HSE06 ΔSCF on r²SCAN+rVV10 geometries run on hydroxylated α-Al2O3(1-102), with 4.1 terminal OH and 4.1 bridging OH per nm², C atom (in C2H5S; bonded to 2 H, C and S) of reacted EtSH (split into C2H5S (on Al) and H (on O)), coverage 0.82 per nm² (remark: its lab check passed, but had no case like this; other products may be lower) finished: C 1s core-level binding energy (CLBE, from the surface's pre-adsorption vacuum level, aligned to one measured peak) = 290.03 eV